Simulation summary

Q: What does DFT-PBEsol give for Ca-doped tetragonal (P42/nmc) ZrO2 with Ca on 6.25% of cation sites and compensating vacancies on 3.12% of O sites (stress-free, one quasi-random Zr30Ca2O62 cell) (remark: not checked against measurements)?
A: The smallest pseudocubic lattice constant is 5.098 angstrom, the middle pseudocubic lattice parameter is 5.102 angstrom and the long-axis lattice parameter of the pseudocubic cell is 5.150 angstrom.

Task: estimate the r2SCAN+rVV10//rev-vdW-DF2 result for Al(Me-amd)(CH3)2 adsorbed on Co(0001) (Me-amd: N,N'-dimethylacetamidinate) (remark: the same calculation in rev-vdW-DF2 missed its lab check on binding energies).
Answer: Gibbs adsorption energy within the harmonic approximation at 200 °C and 10 Pa -0.24 eV, Gibbs adsorption energy within the harmonic approximation at 300 °C and 10 Pa 0.10 eV and Gibbs adsorption energy within the harmonic approximation at 400 °C and 10 Pa 0.44 eV

Q: What does ωB97M-V//ωB97X-D3(BJ) give for the gas-phase dissociation BiI2⁻ → BiI⁻ + I (remark: not checked against measurements; a ground state's spin is unsure)?
A: The energy of dissociation at 0 K is 2.36 eV.

Q: What does r2SCAN+rVV10//rev-vdW-DF2 give for the reaction Al(C2H5)3* + TiI4* → Al(C2H5)3I* + TiI3* on Al-terminated γ-TiAl(110) (remark: this method puts whole depositions too far uphill; the energy of spin polarization is rev-vdW-DF2's; an adsorbed state has a lower form, perhaps behind a barrier; the slab's lower magnetic state isn't used)?
A: The reaction energy E_rxn, non-interacting separate adsorbates is -1.28 eV.

Task: estimate the DFT (r2SCAN) result for a free-standing (110) slab, 0.67 nm thick, of elemental rhodium in Fm-3m (5 atomic layers, with 9.8 O atoms/nm² adsorbed in an ordered layer on the top face, 300 K, current along [1-10]) (remark: not checked against measurements; magnetic here, unlike the bulk, perhaps spuriously; functionals differ widely on its moments).
Answer: ballistic conductance per unit width 10.6 G₀/nm, G_ballistic/A 1.22 ×10¹⁵ S/m², (G_bal/A)/(G_bal/A)_bulk 0.527, relative conductivity σ/σ_bulk (constant-τ approximation, same τ for both) 0.346, ratio of majority-spin to total ballistic conductance 44 % and fraction of the adsorbate-free film's ballistic conductance along the same lattice direction 0.789

Task: estimate the HSE06 on r2SCAN geometries result for an H atom (of a hydroxyl; nearest O at 0.989 and 1.70 Å; its O has Zn at 1.99 Å (which has 5 O), Ga at 2.01 Å (5 O), Zn at 2.25 Å (4 O)) at interstitial H (charge +1; as a hydroxyl; nearest metals Ga at 2.5 Å, Zn at 2.5 Å, Zn at 2.7 Å, Ga at 2.7 Å and Ga at 2.8 Å) in a-InGaZnO4 (remark: such values missed their lab check, which had only other elements; a learned potential made the glass; includes a lasting rearrangement of the glass).
Answer: ²H quadrupole coupling constant C_Q 0.216 MHz and EFG tensor asymmetry 0.04

Q: What does LAK on r2SCAN geometries give for an In atom (bonded to 6 O; to 5 O without the defect; 2.94 Å from the defect) at an O vacancy holding two H (charge +2; as one H on metal and a hydroxyl; the missing O was bonded to 3 In; nearest metals In at 2.0 Å, In at 2.3 Å, In at 2.6 Å, In at 2.9 Å and In at 3.3 Å) in amorphous InGaZnO_x (In/Ga/Zn molar ratio 5/1/6) (remark: such values missed their lab check, which had only other elements; a learned potential made the glass)?
A: The ¹¹⁵In quadrupole coupling C_Q (eQV_zz/h) is -194 MHz.

Q: What does PBEsol ΔSCF on r2SCAN+rVV10 geometries give for a surface Co atom (bonded to 7 Si, and to Al of the adsorbate; 0.5 Å below the adsorbate-free surface's top heavy atom) beside reacted AlH3(NMe3) (split into C3H11AlN (on Co and Si) and H (on Co)) on CoSi2(111) without adsorbates, its outer trilayer consisting of one Co plane between two Si planes (coverage 0.91 per nm²) (remark: its lab check passed, but had no case like this; other products may be lower)?
A: The Co 2p3/2 binding energy shift relative to the substrate peak is 0.08 eV.

Task: estimate the optB88-vdW//rev-vdW-DF2 result for an adlayer of SiH on the Si-terminated (110) surface of Mo5Si3 (1.01 nm² cell) (remark: not checked against measurements).
Answer: mean energy of formation per adsorbate from SiH4(g) and H2(g) at 12.9 per nm² -0.06 eV

Q: What does r2SCAN+rVV10 give for the reaction [C6H13S]* + Ru(tmm)(CO)3 → [C6H13S]Ru(tmm)(CO)2* + CO (Ru(tmm)(CO)3 = tricarbonyl(trimethylenemethane)ruthenium) at a full inhibitor layer of hexanethiol (bound by HexSH → C6H13S* + ½ H2; 5.6 per nm²) on bare TiN(100) surface (1.78 nm² cell) (remark: not checked against measurements; from a constrained structure, not a true saddle; its electronic state is in doubt)?
A: The ΔE‡ (from the adsorbed state) is 6.78 eV.

Q: What does CCSD(T)//ωB97X-D3(BJ) give for the RuFCl2 + Cl channel of gas-phase RuFCl3 dissociation (remark: not checked against measurements; some of this molecule's thresholds have a large triples correction; a ground state's spin is unsure)?
A: The bond strength (BDE, 0 K) is 2.25 eV.

Task: estimate the hybrid DFT (HSE06) result for palladium adatom on free-standing monolayer hexagonal BN (remark: not checked against measurements).
Answer: binding energy of the free neutral atom to the sheet (positive if bound) 0.65 eV

Task: estimate the DFT-PBEsol result for ZB AlN containing 33.3% scandium (cation basis) (stress-free, one quasi-random Al32Sc16N48 cell) (remark: not checked against measurements).
Answer: total energy difference with respect to the wurtzite phase 112.0 meV per formula unit

Task: estimate the PBE0-D3(BJ) on r2SCAN+rVV10 geometries result for one Ar atom in ZrO2 (amorphous) (at one cell's lowest site, centred 2.13 Å from the nearest atom of the undisturbed glass, closest contact Ar to O 2.62 Å) (remark: not checked against measurements; a learned potential made the glass).
Answer: E_sol (vs. free gas, < 0 if bound) 1.25 eV

Q: What does r2SCAN+rVV10 give for a free-standing (110) film of 8 cation layers cut from cubic (fluorite, Fm-3m) CeO2 (with 4 H2O taken up on each face per 42 Å² cell) (remark: not checked against measurements)?
A: The effective coordination number (ECN) in cation layer 1 from the surface, top and bottom averaged is 7.3, the effective coordination number (ECN) in cation layer 2 from the surface, top and bottom averaged is 7.7, the effective coordination number (ECN) in cation layer 3 from the surface, top and bottom averaged is 8.0 and the effective coordination number (ECN) in cation layer 4 from the surface, top and bottom averaged is 7.9.

Task: estimate the hybrid DFT (HSE06) result for wurtzite AlN with substitutional Ca (4.17% of cations) and substitutional O (4.17% of anions) (stress-free, one quasi-random Al46Ca2N46O2 cell).
Answer: longitudinal sound velocity v_33^D 10.73 km/s

Q: What does ωB97M-V//ωB97X-D3(BJ) give for the gas-phase dissociation B(vinyl)Cl2⁻ → B(vinyl)Cl + Cl⁻ (remark: not checked against measurements)?
A: The energy of dissociation at 0 K is 2.38 eV.

Task: estimate the optB88-vdW//rev-vdW-DF2 result for the reaction BC* → B* + C* on Ru(10-15) (remark: not checked against measurements).
Answer: reaction energy E_rxn, non-interacting separate adsorbates -0.05 eV

Task: estimate the DD-PBE0 on HSE06 geometries result for a Zn_Si center in 4H-carborundum in P63mc (4H polytype, charge -1, spin 1/2, on the hexagonal site of Si, about Cs symmetry, nucleus: C with 4 Si at 1.88 to 1.90 Å, 5.99 Å from the atom with the most spin, mean of 2 alike).
Answer: ¹³C isotropic hyperfine parameter a_iso 3.66 MHz, anisotropic ¹³C HFC A_aniso (A∥ = A_iso + 2A_aniso) 2.87 MHz and Voronoi spin population of the atom 0.024 electrons

Task: estimate the r2SCAN+rVV10 result for Mo(C6H6)2(ads) on clean W(110) (coverage 0.88 per nm², intact) (remark: this method missed its lab check; partly dissociated, with a bond stretched by over 18%).
Answer: E_ad (negative values indicate attraction to the surface) -3.88 eV

Q: What does r2SCAN+rVV10 give for the reaction InCl3(g) → InCl2* + Cl* (dissociative adsorption) at the two atoms of one dimer (bare Si and bare Si) on otherwise H-covered Si(001)-2×1 (2.36 nm² cell) (remark: its k-points omit Γ, so the gap may be too wide)?
A: The highest occupied level of the slab relative to the vacuum level before the reaction is -5.15 eV and the position of the initial slab's lowest empty electronic state relative to E_vac is -3.98 eV.

Q: What does RPBE//rev-vdW-DF2 give for the elementary step Ti(CH3CH(CH2)CH3)I3* → Ti(CH3C(CH2)CH3)I3* + H* over Al3Ti(110) with Al termination (remark: further bonds break past the saddle)?
A: The energy barrier for the surface reaction from the adsorbed initial state is 1.39 eV.

Task: estimate the HSE06 on r2SCAN geometries result for an O atom (bonded to 1 Ga and 3 Zn; 3.27 Å from the defect) at interstitial H (charge +1; as a hydroxyl; nearest metals Zn at 2.5 Å, Zn at 2.5 Å, Zn at 2.5 Å, Zn at 2.9 Å and Ga at 2.9 Å) in amorphous Ga-Zn oxide (Ga:Zn = 1:2) (remark: such values missed their lab check; a learned potential made the glass).
Answer: ¹⁷O quadrupole coupling constant (C_Q) -2.46 MHz

Task: estimate the r2SCAN + T-matrix and Boltzmann transport result for a Ti_Hf center in monoclinic hafnium(IV) oxide in P21/c (neutral, 1e20 defects/cm³) (remark: this method missed its lab check; the host's anharmonic force constants fit less well than usual).
Answer: average defect scattering rate of 1.5 THz phonons from the force-constant difference alone 0.84 ns⁻¹, average defect scattering rate of 2 THz phonons from the force-constant difference alone 4.9 ns⁻¹, average defect scattering rate of 3 THz phonons from the force-constant difference alone 36 ns⁻¹, average defect scattering rate of 4 THz phonons from the force-constant difference alone 30 ns⁻¹, average defect scattering rate of 6 THz phonons from the force-constant difference alone 32 ns⁻¹ and average defect scattering rate of 8 THz phonons from the force-constant difference alone 46 ns⁻¹